Calculated properties

GW (G0W0@PBEsol) run on InScY6N8 in P2/m, no. 10, +1.6% uniaxial strain along [100], other dimensions held finished: calculated E_g = 1.1 eV
HSE06 hybrid DFT run on Ga2Te3 in I4_1md, no. 109, on the lattice of Al2Te3 finished: calculated min. direct gap = 1.833 eV, harmonic average of the effective mass of holes over crystal directions = 0.320 m0; vs lab value: unstrained Ga2Te3 (α, cubic, F-43m): hole mass = 0.23 m_e
r2SCAN-L run on Cu2Nb in Fd-3m, no. 227 (remark: doubtful: the cell isn't fully relaxed) finished: magnetic moment per atom = 0.4 μB/atom
PBEsol+DMFT run on AgTiSi2 in P4/nmm, no. 129 finished: calculated E_g = 0.0 eV